Task: estimate the r2SCAN+rVV10 result for C12H12AuClF6N3P [P-1, triclinic].
Answer: electrons per atom (filled shells, N 2p) 3.6, band centre from the valence band top (filled shells, N 2p) -5.46 eV, electrons per atom (filled shells, H 1s) 0.7, band centre from the valence band top (filled shells, H 1s) -6.00 eV, electrons per atom (filled shells, Au 5d) 8.9 and band centre from the valence band top (filled shells, Au 5d) -4.53 eV

Q: What does r2SCAN+U give for FeP2O7 [P-1, triclinic]?
A: The distance to the next valence band of its spin is 0.15 eV.